Calculated properties

crystal	space group	case	functional	remark	result
gas-phase reaction SiCl2(NH2)2 → SiCl2(NH2) + NH2	-	-	PBE0-D3(BJ)	-	Si-N distance to the leaving ligand in the reactant 1.689 Å; total Wiberg-Mayer bond order to the leaving ligand 0.90; relaxed force constant of the bond that breaks 449 N/m; Bader charge on the leaving ligand in the reactant -0.76 e; electronic dissociation energy to unrelaxed fragments 476 kJ/mol
TaCl₅(g) + 13/2 SiHCl₃(g) → TaSi₂(s) + 9/2 SiCl₄(g) + 13/2 HCl(g)	-	-	CCSD(T) with measured sublimation enthalpies and rev-vdW-DF2's formation energy of the solid	-	reaction enthalpy at 298 K 2.90 eV
isolated Zr⁰–Cd⁰ atom pair	-	lowest state identified, spin-unrestricted SCF	scalar-relativistic r2SCAN	-	net number of unpaired spins (0.7 Å apart) 4; net number of unpaired spins (0.8 Å apart) 4; net number of unpaired spins (0.9 Å apart) 4; net number of unpaired spins (1 Å apart) 4; net number of unpaired spins (1.1 Å apart) 4; net number of unpaired spins (1.2 Å apart) 4
SiO₂ (amorphous, dried, strained and exposed Si, free OH: 1.4/nm²)	-	C atom (bonded to O and 2 C) of intact adsorbed acetone, adsorbed at an areal density of 0.69/nm²	HSE06 ΔSCF on r2SCAN+rVV10 geometries	its lab check passed, but had no case like this; one small patch, and a learned potential made the glass; the surface is metastable, as it has a lower form; at best metastable, as a reacted form is lower; less sure, as electrons probably drifted into a level that the hole pulls down	core-level C 1s binding energy (from the vacuum level of the adsorbate-free surface, calibrated to one measured line) 295.37 eV
CHNC(CH₃)NC* + O* → CNC(CH₃)NC* + OH* step on the (10-15) surface of Ru	-	-	optB88-vdW//rev-vdW-DF2	the same calculation in rev-vdW-DF2 missed its lab check	activation barrier from the separately adsorbed reactants 1.58 eV
IGZO (InGaZnO₄)	P2/m, no. 10	titanium replacing gallium, Ga and Zn ordered in rows, charge +1, atom: Zn with 5 O at 1.95 to 2.46 Å, 3.3 Å from the defect	PBEsol ΔSCF on r2SCAN geometries	such values missed their lab check, which had only other elements	core-level Zn 2p binding-energy shift (relative to the perfect crystal) 0.42 eV
a free-standing (011) film of 8 cation layers cut from polar orthorhombic (Pca21) HfO2	-	polar axis c, at +1.5% biaxial strain, bare	one-shot HSE06 on r2SCAN+rVV10 orbitals and geometries	not checked against measurements; includes the effect of the field from its faces' net charge; it may have no barrier to the lower form; only metastable	excess energy per surface area (mean of both faces, relative to the equally strained crystal) 1.665 J/m²; energy relative to the bulk monoclinic (P21/c) phase without strain 584.2 meV per cation
single Pt adatom at a close-packed step on the Mo(110) surface	-	-	transition-state theory on RPBE with r2SCAN+rVV10's prefactor	the same calculation in r2SCAN+rVV10 missed its lab check on barriers	rate per path of descending the step by a hop (25 °C) 320 s⁻¹; rate per path of descending the step by a hop (100 °C) 27000 s⁻¹; rate per path of descending the step by a hop (250 °C) 4.1e+06 s⁻¹; rate per path of descending the step by a hop (400 °C) 6.8e+07 s⁻¹
gaseous W(OMe)2⁻	-	quartet, anion of: dimethoxotungsten	ωB97M-V//ωB97X-D3(BJ)	the ion is at best metastable	electronic energy of the doublet relative to the quartet 0.28 eV
bare Si(100)-p(2×2) buckled-dimer surface	-	etch step (*Si)2(*SiF)SiF → the surface without it + SiF2(g) (SiF2 leaving, with its neighbour's F; once the site has reacted with 1 F2), surface unit cell of 1.18 nm²	RPBE//r2SCAN+rVV10	r2SCAN+rVV10 missed its lab check on barriers; for the first to leave a perfect terrace; it's only for a move to another site; its electronic state is in doubt; the saddle may be that of another motion	activation barrier 3.50 eV; reverse barrier (from an intermediate) 2.06 eV
Hf–O bond cleavage in Hf(OH)₃-OHf(OH)₃ (a cluster model of HfO₂) by HBr in aqueous solution	-	3 additional explicit water molecules, 1 M preassociated etchant, incoming ligand binds to the metal first	LC-ωPBE-D3(BJ)/SMD//B3LYP-D4	this method missed its lab check; the metal has fewer neighbors than in many solids, so may react far more easily than its film; the metal may hold too few waters; ωB97M-V's barriers on metals are below measured ones; forms with a further bridge, which can be much lower, were left out	Gibbs energy barrier at 25 °C (largest rise from the reactants or any minimum reached first) 57.7 kJ/mol; log10 of the Eyring rate per bond in s⁻¹ (25 °C, 1 mol/L of preassociated etchant) 2.7
otherwise H-terminated Ge(110)	-	reaction SiHCl3(g) → SiHCl2* + Cl* (dissociative adsorption) at two bonded surface atoms (bare Ge and bare Ge), surface cell area 1.36 nm²	transition-state theory on rev-vdW-DF2//r2SCAN+rVV10	r2SCAN+rVV10 missed its lab check on barriers	log10 of the rate of crossing the barrier in s⁻¹ (from the gas at 1 Torr, per free site, 300 °C) -1.9; log10 of the rate of crossing the barrier in s⁻¹ (from the gas at 1 Torr, per free site, 400 °C) -1.4; log10 of the rate of crossing the barrier in s⁻¹ (from the gas at 1 Torr, per free site, 500 °C) -1.1; log10 of the rate constant of crossing the barrier in s⁻¹ (from the adsorbed state, 300 °C) 6.9; log10 of the rate constant of crossing the barrier in s⁻¹ (from the adsorbed state, 400 °C) 7.6; log10 of the rate constant of crossing the barrier in s⁻¹ (from the adsorbed state, 500 °C) 8.1
β-Si3N4(0001) with 6.0 NH2 and 6.0 NH per nm²	-	C atom (in C5H15N2Si; bonded to 3 H and N; one of 4 alike) of the adsorbed product of the step N-H* + SiMe2(NMe2)2 → N-SiMe(NMe2)2* + CH4, coverage 0.67 per nm²	PBEsol ΔSCF on r2SCAN+rVV10 geometries	not checked against measurements; the product may have lower forms	core-level C 1s binding-energy shift (relative to C bonded to 3 H and N in gaseous SiMe2(NMe2)2) -1.20 eV
amorphous In-Ga oxide (In:Ga = 1:5)	-	Ga atom (bonded to 4 O at 1.78 to 1.89 Å), defect-free, quenched sample 2	r2SCAN	such values missed their lab check; a learned potential made the glass	quadrupole coupling C_Q of ⁷¹Ga 12.8 MHz; field-gradient asymmetry η 0.88
clean Co(0001)	-	B atom (in B2H5; bonded to 3 H and B, and to 3 Co of the surface; one of 2 alike) of reacted B2H6 (split into B2H5 (on Co) and H (on Co)), adsorbed at an areal density of 1.19/nm²	PBEsol ΔSCF on r2SCAN+rVV10 geometries	not checked against measurements; other products may be lower	core-level B 1s binding-energy shift (relative to B bonded to 4 H and B in gaseous B2H6, after adding the adsorbate-free surface's work function) -3.01 eV
solid Al(hmds)(C7H13N)H2 (C7H13N has SMILES C1CN2CCC1CC2)	-	molecular crystal, sp. gr. P21/c, Z(primitive) = 4, assumed isotypic with the Ga analogue	rev-vdW-DF2	-	mean Al-N bond length 1.951 Å; shortest intermolecular H-H contact 2.20 Å; shortest intermolecular C-H contact 2.84 Å; shortest intermolecular Si-H contact 3.34 Å; shortest intermolecular Al-C contact 4.11 Å
a-Ta₂O₅ (4.7 OH/nm²)	-	reaction [C5H7O2]* + HfCl4 → Cl* + [C5H7O2]HfCl3* at a full inhibitor layer of acetylacetone (enol) (bound by Hacac + OH* → C5H7O2* + H2O; 3.1 per nm²), in-plane cell area 1.27 nm², pressure of the gas 10 Pa	transition-state theory on ωB97M-V//r2SCAN+rVV10	not checked against measurements; from a constrained structure, not a true saddle; in the adsorbed product the ligand only bridges to the surface; one patch of a glass that a learned potential made; the product can fall back, so it assumes a further step that takes 1 s; the slab has a lower form; the top may be a constrained point on the way into the layer; with estimated vibrations	log10 of the net rate per site in s⁻¹, ignoring competing reactions (150 °C) -8.3; log10 of the net rate per site in s⁻¹, ignoring competing reactions (250 °C) -6.7; log10 of the net rate per site in s⁻¹, ignoring competing reactions (350 °C) -5.6
reaction MoH2Cp2* → MoH2(Cp)* + (Cp)* on Mo/N-terminated β-Mo2N(001)	-	-	harmonic transition-state theory on RPBE//rev-vdW-DF2	it probably has a faster way to split	log10 of the forward rate constant in s⁻¹ (200 °C) 13.0; log10 of the forward rate constant in s⁻¹ (300 °C) 13.1; log10 of the forward rate constant in s⁻¹ (400 °C) 13.1; log10 of the backward rate constant in s⁻¹ (300 °C, per site at unit coverages) 8.0; log10 of the reaction probability per collision from the gas (300 °C) 0.0
La4Si4I3	C2/m	r2SCAN structure, axes b < c < a	PBEsol	without dispersion, so weakly bound layers or chains may lie too far apart	mean Fermi velocity 3.47 ×10⁵ m/s
Y-doped monoclinic ZrO₂ (P21/c) with Y on 12.5% of cation sites and charge-compensating vacancies on 3.12% of O sites	-	epitaxially strained to the (001) plane of the polar phase at +2% biaxial strain, in its own lowest-energy orientation, single Zr₂₈Y₄O₆₂ SQS	r2SCAN	not checked against measurements	shortest edge of the pseudocubic cell 5.198 Å; middle edge of the pseudocubic cell 5.215 Å; longest edge of the pseudocubic cell 5.404 Å
non-crystalline In-Ga oxide of metal composition In:Ga = 3:1	-	O atom (neighbours Ga at 1.88 Å (which has 4 O), Ga at 1.91 Å (4 O), In at 2.19 Å (5 O), In at 2.55 Å (6 O); 2.25 Å from the defect) at an O vacancy (charge +2; the missing O was bonded to 4 In and 1 Ga; nearest metals Ga at 2.2 Å, In at 2.2 Å, In at 2.4 Å, In at 2.5 Å and In at 2.6 Å), broadened by 1 eV, energy scale aligned to the experimental peak of ZnO	LAK with a full core hole on r2SCAN geometries	not checked against measurements; a learned potential made the glass; includes a lasting rearrangement of the glass	peak cross-section of the O K-edge absorption (1st of 3 peaks) 1.12 Mb; peak cross-section of the O K-edge absorption (2nd of 3 peaks) 0.65 Mb; peak cross-section of the O K-edge absorption (3rd of 3 peaks) 0.63 Mb
hexagonal gallium nitride	-	fluorine–fluorine defect pair (Fᵢ–Fᵢ), charge -1, spin 1/2, about Cs symmetry, nucleus: Ga with 4 N at 1.90 to 1.97 Å, 1.9 Å from the atom with the most spin, mean of 2 alike	DD-PBE0 on HSE06 geometries	the isotropic part lacks core polarization	isotropic ⁶⁹Ga hyperfine coupling a -85.1 MHz; axial ⁶⁹Ga hyperfine coupling b (A∥ = a + 2b) -1.67 MHz
scandium trialuminide (Al₃Sc)	Pm-3m, no. 221	zirconium replacing aluminum	r2SCAN	-	relaxation volume (216-site supercell) 14.0 Å³; distance from the defect atom to the nearest Al atom 2.89 Å; Bader charge of the Zr defect atom 0.51 e
diffusion of the O vacancy along the Σ5 (210)[001] symmetric tilt grain boundary in rock-salt MgO	-	charge 0	r2SCAN	not checked against measurements; not relaxed in its magnetic state	migration barrier (along [001]) 2.88 eV; migration barrier (along [1-20]) 3.14 eV; migration barrier in the easiest direction minus the bulk's -1.80 eV; migration barrier in the easiest direction minus the bulk's, plus the segregation energy -2.43 eV
perovskite SrTiO₃ with 2 Sr replaced by Ba in a supercell of 8 formula units	-	single SQS, zero stress, space group Cm, pseudocubic a ≤ b ≤ c	r2SCAN+rVV10	not checked against measurements; the cell is polar, so this may be a frozen ferroelectric's response; omits the quantum motion that keeps real SrTiO3 non-polar; includes local shifts around the defects	ionic polarization from formal charges 14.0 μC/cm²
cyclo[CH₂CH₂CH₂CHCH]* → cyclo[CH₂CH₂CHCHCH]* + H* on Si-terminated C54-TiSi₂(111)	-	-	RPBE//rev-vdW-DF2	not checked against measurements	reaction energy (each species adsorbed separately) 0.37 eV
gas-phase reaction MoOCl3 + SiH4 → Mo(O)HCl2 + SiH3Cl	-	-	ωB97M(2)//PBE0-D3(BJ)	not checked against measurements	reaction enthalpy at 298 K 9.0 kJ/mol
amorphous Ga₂O₃	-	O atom (bonded to 4 Ga; 2.65 Å from the defect) at an O vacancy holding one H (charge -1; as H on metal; the missing O was bonded to 3 Ga; nearest metals Ga at 1.7 Å, Ga at 1.9 Å, Ga at 2.2 Å, Ga at 2.7 Å and Ga at 3.2 Å)	r2SCAN	not checked against measurements; a learned potential made the glass; metals trap two of the electrons, and in HSE06 such forms are almost never as stable as charge +1; without the cell's charged background, about 0.2 eV higher per unit of positive charge; with the core hole its sign may differ	initial-state O 1s binding-energy shift (relative to its element's mean in the defect-free film) 0.12 eV; initial-state O 1s binding-energy shift (relative to the same atom without the defect) 0.08 eV
gas-phase reaction Ru(dmpd)2 → Ru(CH3C(CH2)CHC(CH2)CH2) + CH3C(CH2)CH2C(CH2)CH3	-	dmpd: 2,4-dimethylpentadienyl	RPBE//PBE0-D3(BJ)	not checked against measurements	reaction enthalpy at 298 K 301.4 kJ/mol
C	Fd-3m	Mg on C's site, charge -1, spin 1/2, about C3v symmetry, nucleus: C with 3 C at 1.48 to 1.49 Å and 1 Mg at 1.88 Å, with the most spin	r2SCAN on HSE06 geometries	in a test radical the isotropic part was over 25% off the all-electron value	isotropic ¹³C hyperfine coupling a 101 MHz; axial ¹³C hyperfine coupling b (A∥ = a + 2b) 62.5 MHz
ditantalum nitride (Ta₂N)	P-3m1, no. 164	randomly distributed Cu_Ta substitutional defects, 3.0 defects per 100 lattice sites, i.e. 5% of the Ta sublattice	PBEsol	-	density 15.4 g/cm³; volume change from the perfect crystal with as many sites (uncertain by 0.5 points or more) -0.6 %
isolated K⁰–Cd⁰ atom pair	-	lowest-energy state found, classical scattering from the repulsive branch, as a function of c.m. collision energy	scalar-relativistic PBE0	not checked against measurements	momentum-transfer cross section (at 100 eV) 4.32 Å²; momentum-transfer cross section (at 300 eV) 2.55 Å²; momentum-transfer cross section (at 1000 eV) 1.36 Å²; momentum-transfer cross section (at 3000 eV) 0.675 Å²